At the LDA level, PtCo4Pd (P3m1) shows a density of states within about 0.2 eV of the Fermi level of 0.861 states/eV per atom, a spin polarisation near the Fermi level of -54.24 % and a largest spin moment on one atom of 1.743 μB.
According to LDA, hexagonal Al1 B1 N4 Y2 (P-6m2) has a density of states within about 0.2 eV of the Fermi level of 0.530 states/eV per atom.
At the LDA+SOC level, tetragonal Ge1 Mn2 V1 (P4/mmm) shows a density of states within about 0.2 eV of the Fermi level of 0.889 states/eV per atom, a largest spin moment on one atom of 0.506 μB and a largest orbital moment on one atom, in size of 0.009 μB.
According to HSE06+D3(BJ), hexagonal tin ditelluride (P63mc) has a density of states within about 0.2 eV of the Fermi level of 0.210 states/eV per atom.